{"compound": "Ir(C2H5)(CO)3(ads) on IrAl(110) with Al/Ir termination", "method": "rev-vdW-DF2", "net atoms-in-molecules (AIM) charge of the adsorbate [e]": -0.84, "change in work function due to adsorption of one adsorbate per 1.02 nm² [eV]": 0.04, "largest harmonic frequency of the adsorbed species [cm-1]": 3002}
{"compound": "free-standing α-Al2O3(10-10) thin film (corundum, R-3c, 12 cation layers)", "system": "hkl relative to a 4.8 Å × 4.8 Å × 13.0 Å cell, unpassivated", "method": "r2SCAN+rVV10", "remark": "not checked against measurements", "separation of cation layers 1 and 2 (layer 1 outermost, mean of the two faces) [Å]": 1.373, "separation of cation layers 2 and 3 (layer 1 outermost, mean of the two faces) [Å]": 1.468, "separation of cation layers 3 and 4 (layer 1 outermost, mean of the two faces) [Å]": 1.325, "separation of cation layers 4 and 5 (layer 1 outermost, mean of the two faces) [Å]": 1.404, "separation of cation layers 5 and 6 (layer 1 outermost, mean of the two faces) [Å]": 1.355, "separation of cation layers 6 and 7 (layer 1 outermost, mean of the two faces) [Å]": 1.383}
{"compound": "the gas-phase protolysis Al(CH3)3 + HCl → Al(CH3)2Cl + CH4", "method": "ωB97X-D3(BJ)", "Al-Cl bond length in the first product (bond formed by the reaction) [Å]": 2.11, "first-product Mayer bond order for the newly created Al–Cl bond": 1.14, "net atomic charge of Al in the first product by Hirshfeld partitioning [e]": 0.58, "H-C distance (new bond, second product) [Å]": 1.10, "Mayer bond order of the second product's new hydrogen–carbon bond": 1.00}
{"compound": "zero-bias (short-circuit) FE-HfO2(001) (Pca2_1) capacitor with two VO2-terminated SrVO3(001) contacts", "system": "8 cation planes thick, cubic perovskite SrVO3 strained to fit the film, abrupt single-domain model, polarization counted from cubic fluorite, planes counted from the interface that the polarization points away from", "method": "r2SCAN+rVV10", "remark": "not checked against measurements; the electrode is strained by up to 7.2%; an electrode reconstructed", "N(EF) in cation plane 7 [per eV per cation]": 0.0070, "N(EF) in cation plane 8 [per eV per cation]": 0.062}
{"compound": "isolated neutral B–Sc atom pair", "system": "lowest electronic state found, relative to the separated-atom limit", "method": "scalar-relativistic r2SCAN", "remark": "not checked against measurements", "pair potential V(r) at r = 0.1 Å [eV]": 7849.8, "pair potential V(r) at r = 0.125 Å [eV]": 5525.7, "pair potential V(r) at r = 0.15 Å [eV]": 4093.4, "pair potential V(r) at r = 0.2 Å [eV]": 2451.0, "pair potential V(r) at r = 0.25 Å [eV]": 1559.3, "pair potential V(r) at r = 0.3 Å [eV]": 1034.4}
{"compound": "Ge(100)-(2×1), with one Cl on each dimer atom", "system": "etch step H(g) → H (on its neighbour Ge), with the surface's Ge-Ge parted (the first reaction of H• near the Ge-Ge back bond of (*Ge)2GeCl2; once the site has reacted with 1 Cl2), 1.28 nm² cell", "method": "RPBE//r2SCAN+rVV10", "remark": "not checked against measurements; includes the strain of a crowded layer", "pre-reaction adsorption energy, negative for a bound state [eV]": 0.09, "ΔE from the separated reactants to the product [eV]": -0.96}
{"compound": "clean molybdenum (110) surface", "system": "reaction [S]* + Mo(CO)6 → [S]Mo(CO)5* + CO at a full inhibitor layer of benzenethiol (bound by PhSH → C6H5* + S* + ½ H2; 2.0 per nm²), in-plane cell area 1.54 nm², pressure of the gas 10 Pa", "method": "transition-state theory on r2SCAN+rVV10", "remark": "not checked against measurements; with estimated vibrations", "Arrhenius activation energy for product desorption into the gas phase at 250 °C [eV]": 1.55, "log10 of the frequency factor for desorption of the gaseous product in s⁻¹ at 250 °C": 19.0, "lg(k_des/s⁻¹) for gaseous product desorption, T = 250 °C": 4.1}
{"compound": "reaction H2* → 2 H* on Si-terminated hexagonal MoSi2(10-11)", "method": "harmonic transition-state theory on optB88-vdW//rev-vdW-DF2", "remark": "the same calculation in rev-vdW-DF2 missed its lab check on barriers", "log10 k_fwd (s⁻¹) at 200 °C": 2.2, "log10 k_fwd (s⁻¹) at 300 °C": 3.5, "log10 k_fwd (s⁻¹) at 400 °C": 4.3, "common logarithm of the rate constant of the back reaction in s⁻¹ per site, at 300 °C and unit coverages": 0.1, "log10 of the reactive sticking coefficient at 300 °C": -7.7}
{"compound": "RuSi", "space_group": "Pm-3m", "system": "randomly placed Si atoms on Ru sites, 2.8 per 100 lattice sites, or 6% of the Ru sites, atoms at rest, averaged over directions", "method": "r2SCAN + Kubo-Greenwood on PBEsol geometries", "remark": "not checked against measurements; the extrapolation to zero broadening is over 20% unsure", "ρ_res [μΩ cm]": 23.9, "residual resistivity per unit defect concentration [μΩ cm per % of sites]": 8.4}
{"compound": "wurtzite ZnO", "space_group": "P63mc", "system": "Ru on Zn's site, charge +2", "method": "DFT-r2SCAN", "mean Bader charge on 3 O atoms at 1.9 Å from the defect centre [e]": -1.10, "Bader effective charge of an individual O atom at a distance of 2.1 Å from the defect center [e]": -1.19, "Bader effective charge of an individual O atom at a distance of 2.2 Å from the defect center [e]": -1.21, "mean Bader charge on 3 Zn atoms at 3.0 Å from the defect centre [e]": 1.27, "mean Bader charge on 3 Zn atoms at 3.3 Å from the defect centre [e]": 1.28, "mean Bader charge on 4 Zn atoms at 3.4 Å from the defect centre [e]": 1.28}
{"compound": "polar orthorhombic (Pca21) Hf0.5Zr0.5O2 with Ce on 9.38% of the cation sites", "system": "σ = 0, single SQS configuration, Zr15Hf14Ce3O64", "method": "DFT (LDA)", "mean static k value at fixed strain": 25.0, "ε11^S (static, a = long axis)": 21.7, "constant-strain static dielectric constant, b-axis component": 26.7, "κ along the polar axis c (static, fixed strain)": 26.5}
{"compound": "nickel monosilicide", "space_group": "Pnma", "system": "Ga substituting for Si", "method": "DFT-r2SCAN", "remark": "not checked against measurements", "ΔEf relative to the most stable Ga site (Ni-rich limit set by E_f = 0 for a native defect) [eV]": 0.00, "ΔEf relative to the most stable Ga site (Si-rich limit set by E_f = 0 for a native defect) [eV]": 0.32, "formation energy above that of the most favorable Ga site, for chemical potentials at the middle of their allowed range [eV]": 0.00}
{"compound": "the gas-phase dissociative ionization e⁻ + AlCl2Br → AlCl2 + Br⁺ + 2 e⁻", "method": "B2GP-PLYP-D3(BJ)//ωB97X-D3(BJ)", "remark": "not checked against measurements", "0 K thermochemical limit for the reaction [eV]": 15.87}
{"compound": "Si dangling bond (backed by two Si and one O) with added H near the interface of HfO2/SiO2 on Si(001)", "system": "0.5 Å deep in Si, interface 4, bottom Si(001)/SiO2 interface", "method": "DFT-HSE06", "remark": "one site in one model; a lower structure may be missing; this method missed its lab check", "energy of passivation with H2 molecules as the source or sink of atoms (EF midway between the Si VBM and CBM, negative if exothermic) [eV]": -1.37}
{"compound": "wurtzite gallium mononitride", "system": "W substituting for Ga, charge +3, atom: Ga with 4 N at 1.91 to 2.08 Å, 3.3 Å from the defect", "method": "HSE06 ΔSCF on r2SCAN geometries", "remark": "such values missed their lab check, which had only other elements", "Ga 2p XPS chemical shift relative to the defect-free host [eV]": 1.43}
{"compound": "the gas-phase reaction Al(CH3)3 + Si(OCH3)(OSiH3)3 → Al(OSi(OSiH3)3)(CH3)2 + C2H6", "system": "second reactant: a molecular model of a methoxy group; surface modeled: silica", "method": "ωB97X-D3(BJ)", "Al–C bond distance (reacting bond, first reactant) [Å]": 1.96, "Mayer bond index for the Al-C bond that reacts in the first reactant": 1.05, "Hirshfeld partial charge on the Al atom of the first reactant [e]": 0.59, "bond distance d(C–O) (reactant 2, reacting bond) [Å]": 1.42, "BO_Mayer(C–O) of the reacting bond in reactant 2": 0.87, "Hirshfeld atomic charge q(C) in the second reactant [e]": -0.02}
{"compound": "hafnium zirconate", "space_group": "P21", "system": "interstitial Ti, alloy with an ordered atomic arrangement", "method": "DFT-HSE06", "remark": "a lower state may be missing; less sure for a partly filled d or f shell; the host's gap may be too narrow; this method missed its lab check", "triple donor level (3+/2+) above Ev [eV]": 3.43, "triple donor level (3+/2+) below Ec [eV]": 2.31, "double donor level (2+/1+) above Ev [eV]": 4.23, "double donor level (2+/1+) below Ec [eV]": 1.52, "donor level (1+/0) above Ev [eV]": 4.52, "donor level (1+/0) below Ec [eV]": 1.23}
{"compound": "gas-phase reaction MoOF4 + SiH3OH → MoO(OSiH3)F3 + HF", "system": "second reactant: a molecular model of a lone silanol, in its smallest model; surface modeled: silica", "method": "PW6B95-D3(BJ)//ωB97X-D3(BJ)", "remark": "not checked against measurements", "enthalpy of the singlet transition state relative to the separated reactants at 298 K [kJ mol⁻¹]": 15.3}
{"compound": "polar orthorhombic (Pca21) ZrO2 with Ce on 6.25% of the cation sites", "system": "(001)-oriented film, ε = -1% (biaxial), one Zr30Ce2O64 special quasirandom structure, monodomain, x1 along the long cell axis, x3 along P referenced to fluorite", "method": "DFT-PBEsol", "remark": "not checked against measurements", "elastic constant C44 [GPa]": 81, "elastic constant C55 [GPa]": 84, "elastic constant C66 [GPa]": 123}
{"compound": "AlN (wurtzite), Gd content 8.33% of cation sites", "system": "(0001) growth plane, -3% biaxial strain, one quasi-random Al44Gd4N48 simulation cell, free of domain walls", "method": "DFT-r2SCAN", "remark": "not checked against measurements", "elastic constant C11 [GPa]": 396, "elastic constant C12 [GPa]": 174, "elastic constant C13 [GPa]": 121, "elastic constant C33 [GPa]": 401, "elastic constant C44 [GPa]": 91}
{"compound": "aqueous SiH-Si at a corner of a ten-atom cage cut from silicon and capped with H, as on a (111) face", "system": "before any attack on the bond shown by the dash", "method": "ωB97M-V/SMD//B3LYP-D4", "Wiberg bond index of the Si–Si bond to the leaving group": 0.99, "net atomic charge of the silicon centre from intrinsic atomic orbitals [e]": 0.03, "IAO atomic charge on the departing Si atom [e]": 0.24, "HOMO level [eV]": -9.508, "energy of the lowest unoccupied molecular orbital (which may be diffuse) [eV]": 0.382}
{"compound": "Ru2Al3", "space_group": "I4/mmm", "system": "interstitial Al", "method": "PBEsol + transition-state theory with r2SCAN vibrations", "remark": "the same calculation in r2SCAN missed its lab check on diffusion in compounds; the barrier is too low for transition-state theory; uses lower magnetic states in which it wasn't relaxed", "log10 D_defect (cm²/s) at 300 °C, in-plane (⊥ c)": -3.5}
{"compound": "a single Mo adatom on W(110) with Cr in a quarter of its top layer", "method": "DFT-PBEsol", "remark": "the added element's arrangement is assumed", "d(ad–Cr), shortest, most stable site [Å]": 2.21, "height above the topmost atom of the clean surface at the most stable adsorption site [Å]": 1.67, "Bader charge in the most favourable adsorption site [e]": -0.12, "adatom local spin magnetic moment, magnitude, by Hirshfeld analysis at the energetically most favourable site [μB]": 0.00}
{"compound": "Ti-terminated L10 TiAl(110) with a flat, clean surface", "system": "primitive surface cell", "method": "r2SCAN + Boltzmann transport", "remark": "this method missed its lab check on pure metals; a lower electronic state was found but not used", "surface diffuseness 1 − p (0 = fully specular)": 0.080, "(ρ_film − ρ0)·t/2 for a thick film with two identical surfaces, averaged over current directions [μΩ cm nm]": 1.32, "(ρ − ρ_bulk)·d per surface of a thick film, current parallel to [1-10] [μΩ cm nm]": 1.60, "(ρ − ρ_bulk)·d per surface of a thick film, current parallel to [001] [μΩ cm nm]": 1.04, "diffuse scattering fraction 1 - p before relaxation (0 for specular scattering)": 0.087, "fully diffuse value of one surface's contribution to (ρ − ρ0)d in a thick film [μΩ cm nm]": 16.43}
{"compound": "F⁻ attack on SiCl2(OH)-Cl in water with cleavage of the Si–Cl bond", "system": "extra explicit waters: 3, etchant: 1 M, mechanism: associative", "method": "ωB97M-V/SMD//B3LYP-D4", "remark": "this method missed its lab check; the change with temperature is unreliable", "Gibbs energy of activation at 80 °C taken as the largest increase from the reactants or any preceding minimum [kJ mol⁻¹]": 45.2, "log10 of the pseudo-first-order Eyring rate constant per bond in s⁻¹ at 80 °C and 1 mol/L etchant": 6.2}
{"compound": "a-InGaZnO4 model prepared by cooling at 3 K/ps", "system": "In atom (bonded to 6 O; 3.16 Å from the defect) at interstitial H (charge +1; as a hydroxyl; nearest metals Zn at 2.3 Å, Ga at 2.4 Å, Zn at 2.4 Å, In at 2.6 Å and Zn at 2.7 Å)", "method": "LAK on r2SCAN geometries", "remark": "such values missed their lab check, which had only other elements; a learned potential made the glass", "QCC C_Q for In-115 [MHz]": 225}
{"compound": "β-Si3N4(0001) with mixed NH2 (6.0 per nm²) and NH (6.0 per nm²) termination", "system": "reaction N-Ta(NtBu)(NEt2)2* + NH3 → N-Ta(NtBu)(NH2)(NEt2)* + HNEt2 (co-reactant's ligand exchange; following N-H* + Ta(NtBu)(NEt2)3 → N-Ta(NtBu)(NEt2)2* + HNEt2; the grafted Ta is bonded to one NH of the surface), A = 1.50 nm² per surface cell", "method": "transition-state theory on HSE06-D3(BJ)//r2SCAN+rVV10", "remark": "r2SCAN+rVV10 missed its lab check on barriers", "common logarithm of the barrier-crossing frequency per free site, in s⁻¹, from the gas at 1 Torr and 100 °C": -4.7, "common logarithm of the barrier-crossing frequency per free site, in s⁻¹, from the gas at 1 Torr and 200 °C": -3.2, "common logarithm of the barrier-crossing frequency per free site, in s⁻¹, from the gas at 1 Torr and 300 °C": -2.3, "common logarithm of the barrier-crossing frequency per free site, in s⁻¹, from the gas at 1 Torr and 400 °C": -1.6, "log10 k (s⁻¹) for barrier crossing from the adsorbed state, 100 °C": 0.8, "log10 k (s⁻¹) for barrier crossing from the adsorbed state, 200 °C": 3.4}
{"compound": "amorphous oxide with a metal composition of In:Ga:Zn = 4:1:1", "system": "O atom (bonded to 2 In and 2 Ga; 3.35 Å from the defect) at an O vacancy (charge +2; the missing O was bonded to 2 In and 2 Ga; nearest metals Ga at 2.2 Å, In at 2.3 Å, In at 2.5 Å, Ga at 2.8 Å and Zn at 3.3 Å)", "method": "HSE06 on r2SCAN geometries", "remark": "such values missed their lab check; a learned potential made the glass; includes a lasting rearrangement of the glass", "¹⁷O quadrupolar coupling constant C_Q [MHz]": 3.94}
{"compound": "carborundum", "space_group": "P63mc", "system": "substitutional V on the Si site at the Si-core 30° Shockley partial in the basal plane, 4H polytype, Burgers vector 1/3⟨1-100⟩, line along ⟨11-20⟩, glide plane (0001), core structure: glide set, with its core atoms paired along the line, one defect per 12.3 Å of line", "method": "dielectric-dependent r2SCAN hybrid on r2SCAN geometries", "remark": "the same calculation in r2SCAN missed its lab check in Si", "defect–dislocation interaction energy at defect charge q = 0, with attraction counted as positive [eV]": 0.67}
{"compound": "hydroxylated monoclinic HfO2(-111), with 2.3 terminal OH, 2.3 bridging OH and 2.3 H2O per nm²", "system": "etch step *Hf + *OH + HF(g) → *Hf-F + H2O(g) (HF turning OH into H2O), 1.31 nm² cell", "method": "RPBE//r2SCAN+rVV10", "remark": "not checked against measurements; a better way to the gas may need less", "effective activation energy Ea,eff (largest uphill climb from any state to a later one, desorption included) [eV]": 0.38}
{"compound": "V_O filled by one H in amorphous Ga-Zn-O, Ga:Zn = 2:1", "system": "over 24 sampled electron-trap-capable sites, EC − EF = 0 eV", "method": "DFT-HSE06", "remark": "a learned potential made the glass; not checked against measurements", "fraction of sites with thermodynamically stable charge state +1 [%]": 83, "fraction of sites with thermodynamically stable charge state -1 [%]": 17}
{"compound": "the gas-phase dissociative ionization e⁻ + Ta(NtBu)(NMe2)3 → Ta(NMe2)3 + NtBu⁺ (rearranged) + 2 e⁻", "method": "B2GP-PLYP-D3(BJ)//ωB97X-D3(BJ)", "remark": "not checked against measurements", "0 K thermochemical limit for the reaction [eV]": 12.43}